{"compound": "near-interfacial nitrogen vacancy in the Si3N4/GaN(1-100) system", "system": "3.4 Å deep in GaN, measured from interface 2, 4-fold coordinated by Ga", "method": "TASK", "remark": "one site in one model; shallow levels aren't counted", "stable charge state at the VBM of GaN [e]": 1, "stable charge state for the Fermi level at the GaN conduction band minimum [e]": -1}
{"compound": "N substituting for O near the SiO2/GaN interfaces on both polar faces", "system": "depth 0.7 Å in a-SiO2 from interface 1 with the Ga face (0001) of GaN, site with 2 Ga and 1 Si neighbours", "method": "TASK", "remark": "one site in one model; shallow levels aren't counted", "stable charge state at the VBM of GaN [e]": 0.00, "stable charge state for the Fermi level at the GaN conduction band minimum [e]": -1}